Calculated properties

## CdThV₂O₈ (I4̄m2)
r2SCAN+rVV10 results
hole mass in the heaviest direction: 7.10 mₑ
holes' distance to the next band at their edge: 0.10 eV
electrons' least distance to the next band, among the states near their edge: 0.13 eV
holes' least distance to the next band, among the states near their edge: 0.07 eV

## NaYCdF₆ (P3)
r2SCAN+rVV10 results
hole mass in the heaviest direction: 17.47 mₑ
holes' distance to the next band at their edge: 0.02 eV
electrons' least distance to the next band, among the states near their edge: 3.07 eV
holes' least distance to the next band, among the states near their edge: 0.00 eV
distance from the electrons' edge to the other spin's: 0.00 eV
distance from the holes' edge to the other spin's: 0.00 eV

## NaInGeO₄ (Pnma)
r2SCAN+rVV10 results
hole mass in the heaviest direction: 32.63 mₑ
holes' distance to the next band at their edge: 0.06 eV
electrons' least distance to the next band, among the states near their edge: 1.76 eV
holes' least distance to the next band, among the states near their edge: 0.00 eV
distance from the electrons' edge to the other spin's: 0.00 eV
distance from the holes' edge to the other spin's: 0.00 eV

## rhombohedral BiAlO₃ (R3c)
r2SCAN+rVV10 results
hole mass in the heaviest direction: 2.52 mₑ
holes' distance to the next band at their edge: 0.72 eV
electrons' least distance to the next band, among the states near their edge: 1.88 eV
holes' least distance to the next band, among the states near their edge: 0.24 eV

## AsClF₄ (P1)
r2SCAN+rVV10 results
remark: or more
hole mass in the heaviest direction: 50 mₑ

## HgBe₂F₆ (C2/c)
r2SCAN+rVV10 results
hole mass in the heaviest direction: 12.22 mₑ
holes' distance to the next band at their edge: 0.08 eV
electrons' least distance to the next band, among the states near their edge: 1.48 eV
holes' least distance to the next band, among the states near their edge: 0.00 eV
distance from the electrons' edge to the other spin's: 0.00 eV
distance from the holes' edge to the other spin's: 0.00 eV

## Cu₂TiF₆ (P3̄1m)
r2SCAN+rVV10 results
hole mass in the heaviest direction: 15.33 mₑ
holes' distance to the next band at their edge: 0.02 eV
electrons' least distance to the next band, among the states near their edge: 0.00 eV
holes' least distance to the next band, among the states near their edge: 0.00 eV

## NaSbClF₅ (P1)
r2SCAN+rVV10 results
remark: or more
hole mass in the heaviest direction: 50 mₑ

## K2PbF6 (P-3m1)
r2SCAN+rVV10 results
hole mass in the heaviest direction: 10.52 mₑ
holes' distance to the next band at their edge: 0.20 eV
electrons' least distance to the next band, among the states near their edge: 5.00 eV
holes' least distance to the next band, among the states near their edge: 0.00 eV

## PbAs₂O₆ (P3̄1m)
r2SCAN+rVV10 results
hole mass in the heaviest direction: 0.95 mₑ
holes' distance to the next band at their edge: 1.63 eV
electrons' least distance to the next band, among the states near their edge: 2.05 eV
holes' least distance to the next band, among the states near their edge: 1.42 eV

## InSnF₃ (R3̄)
r2SCAN results
hole mass in the heaviest direction: 7.59 mₑ
holes' distance to the next band at their edge: 0.54 eV
electrons' least distance to the next band, among the states near their edge: 0.70 eV
holes' least distance to the next band, among the states near their edge: 0.36 eV
distance from the electrons' edge to the other spin's: 0.00 eV
distance from the holes' edge to the other spin's: 0.00 eV